DFT results

Calculations on a free-standing (-111) film of 5 cation layers cut from monoclinic (P21/c) ZrO2 (with 1 HCl taken up on each face per 44 Å² cell) with one-shot HSE06 on r²SCAN+rVV10 orbitals and geometries (remark: this method missed its lab check; sensitive to the arrangement of H; the k-mesh can miss a band edge) yield an average bulk-referenced IP of the two surfaces of 8.08 eV. With HSE06 on r²SCAN+rVV10 geometries, we obtain for a freestanding (-101)-oriented monoclinic HfO2 (P21/c) thin film with a thickness of 8 cation layers (clean surface) (remark: this method missed its lab check; the k-mesh can miss a band edge) an average bulk-referenced IP of the two surfaces of 7.74 eV. With r²SCAN+rVV10, we obtain for a free-standing (201) film of 5 cation layers cut from antipolar orthorhombic (Pbca) Hf0.5Zr0.5O2 (indexed on a 10.0 × 5.2 × 5.1 Å cell, Hf and Zr in alternate planes, bare) (remark: the same calculation in HSE06 missed its lab check; it may have no barrier to the lower form; only metastable; the k-mesh can miss a band edge) an E_vac − E_VBM(bulk) on the side with the higher vacuum level of 7.07 eV and a bulk-based ionization potential (IP) of the surface with lower E_vac of 6.74 eV.